a free-standing (101) film of 6 cation layers cut from anatase (I41/amd) TiO2, 2×1 cell, bare, doped with 2 Gd for Ti and 1 O vacancy per 39 Å² cell, dopants in the outermost cation layer by r2SCAN+rVV10 (remark: not checked against measurements) → solution energy (taking up bixbyite Gd2O3 and giving off rutile TiO2) 0.582 eV per Gd, change on doping in the vacuum-level step (face near the dopants minus far face) -1.33 eV
monoclinic hafnia, defect pair of a Zr substitutional on Hf and a C substitutional on O, charge -1, spin 1/2, on the O site with 4 Hf at a mean 2.20 Å, about C1 symmetry, nucleus: O with 3 Hf at 2.12 to 2.28 Å and 1 Zr at 2.29 Å, 2.69 Å from the atom with the most spin by r2SCAN on HSE06 geometries (remark: this charge is never the stable one) → quadrupole coupling eQVzz/h of ¹⁷O -0.85 MHz, net spin on the atom (in its Voronoi cell) 0.035 electrons
gaseous WPhCl5, name: pentachloro(phenyl)tungsten by binary-encounter-Bethe (BEB) theory on G0W0 levels//ωB97X-D3(BJ) (remark: not checked against measurements) → peak total electron-impact ionization cross section 36.5 Å², electron energy at the peak of the ionization cross section 69 eV
addition reaction CrO2Cl2 + NH3 → Cr(NH2O)(OH)Cl2 in the gas phase by r2SCAN-D4//ωB97X-D3(BJ) (remark: not checked against measurements) → reaction enthalpy at 298 K 0.1 kJ/mol